| Formula | Symmetry | System | experiment | Functional | Remark | VBM depth below vacuum [eV] |
|---|---|---|---|---|---|---|
| (100) CdHgOSe surface | Pca2$_1$ | 16.7 Å thin film | - | GAM | - | 5.2 |
| (110) MgO$_4$S surface | I4$_1$/amd | 9.3 Å thin film | - | DFT-PBEsol | - | 8.0 |
| B$_2$F$_2$O$_3$Sn | P31m | 2D slab, thickness 1 layer | - | optB86b-vdW | doubtful | 10.6 |
| SrYAgSTe2 | Cmcm | (010) surface, 14.3 Å film | - | r²SCAN+D3(BJ) | - | 3.6 |
| CdCo2F6 | P-31m | (10-10) surface, 13.4 Å film | - | DFT-r2SCAN | doubtful: the cell isn't fully relaxed | 5.3 |
| (101) alpha-AlH$_4$Na surface | - | 13.5 Å thin film | - | DFT-HSE06 | - | 6.4 |
| barium niobium oxide BaNb$_2$O$_6$ | C2/m | (010) face, 7.8 Å thin film | - | DFT-r2SCAN | - | 6.4 |
| (001) CaGeO$_3$ surface | C2/c | 8.0 Å thin film | - | DFT-HSE06 | - | 6.7 |
| anatase (O$_2$Ti) | - | (110) face, 4.0 Å thin film | O2Ti (anatase, I41/amd): ionisation energy 7.3 eV (valence band maximum relative to vacuum) | LAK | - | 6.4 |
| Li2CaI4 | C2/m | (110) surface, 13.0 Å film | - | DFT (LDA) | - | 6.7 |
| Cs2NiH4 | I4/mmm | (100) surface, 9.1 Å film | - | HSEsol | - | 4.2 |
| rubidium calcium chloride RbCa$_2$Cl$_5$ | Immm | (100) face, 10.5 Å thin film | - | DFT-HSE06 | - | 7.1 |
| (010) Ba$_2$O$_2$S$_2$Si surface | P2$_1$/m | 9.1 Å thin film | - | r²SCAN+D4 | - | 5.7 |
| calcium silver sulfide CaAg$_2$S$_2$ | P$\bar{3}$m1 | (11$\bar{2}$0) face, 6.2 Å thin film | - | TM | - | 4.8 |
| (110) GeI$_3$In surface | Cmcm | 4.1 Å thin film | - | DFT-PBEsol | doubtful: the cell's symmetry or starting geometry may have kept it from a lower structure | 5.7 |
| cadmium mercury selenide CdHgSe$_2$ | Cm | (010) face, 4.3 Å thin film | - | DFT-HSE06 | - | 6.0 |
| magnesium molybdenum fluoride MgMoF$_6$ | C2/m | 2D slab, 2L | - | HLE16 | - | 9.3 |
| (010) AlAs$_3$In$_4$Sb$_2$ surface | Cm | 4.4 Å thin film | - | DFT-r2SCAN | - | 5.3 |
| manganese selenide MnSe | P6$_3$mc | (10$\bar{1}$0) face, 7.2 Å thin film | - | SCAN+rVV10 | not the ground state | 4.9 |
| cadmium zinc sulfide CdZn$_2$S$_3$ | Cc | (010) face, 11.7 Å thin film | - | DFT-r2SCAN | - | 6.2 |
| aluminum sulfide Al$_2$S$_3$ | C2/m | (100) face, 14.9 Å thin film | - | DFT-HSE06 | - | 6.9 |
| barium calcium cadmium arsenide BaCaCdAs$_2$ | Cmc2$_1$ | (100) face, 8.8 Å thin film | - | TM | - | 3.8 |
| indium tin oxide In$_2$SnO$_5$ | Cmcm | (001) face, 5.2 Å thin film | - | DFT-HSE06 | - | 6.4 |
| calcium aluminum selenide CaAl$_2$Se$_4$ | - | (100)-oriented slab, thickness ≈ 7 Å, indices referred to the ordered cell, S substituted for the outermost Se | - | PBEsol+D3(BJ) | - | 6.4 |